First-principles data

r2SCAN run on trigonal Hf₂Pd₃Zn in P3̄m1 finished: computed band gap = 0.00 eV
r²SCAN+rVV10 run on GeMo4S8 in F-43m finished: formation energy = -0.84 eV/atom
r²SCAN+rVV10 run on Gd3YO6 in R-3 finished: net magnetic moment = 0.00 μB/atom
r²SCAN+rVV10 run on tetragonal LiDy₄S₅ in I4/m finished: formation energy = -2.28 eV/atom
r²SCAN+rVV10 run on monoclinic InAl₂P₃ in Cc finished: density = 3.30 g/cm³, energy above competing phases = 3 meV/atom, cohesive energy = 4.06 eV/atom
r²SCAN+rVV10 run on orthorhombic Ru₂Ir in Cmcm, (0 2 1) facet finished: surface energy = 3.69 J/m2
r2SCAN run on hexagonal BaSn₃O₄ in P6̄2c finished: formation energy = -1.86 eV/atom
r²SCAN+rVV10 run on tetragonal Ba₂NbO₄ in I4/mmm finished: formation energy = -3.09 eV/atom
r2SCAN run on YMg2Cu9 in P63/mmc, (0001) surface finished: surface energy = 1.43 J/m2
PBEsol run on orthorhombic NiPdTe in Pnma finished: net magnetic moment = 0.00 μB/atom
r2SCAN run on C40 niobium digermanide, spin-restricted finished: formation energy = -0.33 eV/atom; vs lab value: NbGe2 (P6222): formation enthalpy = -20.8 kcal/mol, or -0.301 eV/atom (298 K)
r2SCAN run on orthorhombic RuIn₂ in Fddd finished: computed band gap = 0.00 eV